Q: What does r²SCAN+rVV10 give for Hf6FeNi (C2/m)?
A: The density of electronic states g(E) within roughly 0.4 eV on either side of the Fermi level is 0.979 states/eV per atom.

Q: What does r²SCAN give for a neutral oxygen interstitial (O_i) in CsRbHgF6 (No. 156) (27-atom cell)?
A: The density of electronic states g(E) within roughly 0.4 eV on either side of the Fermi level is 0.498 states/eV per atom.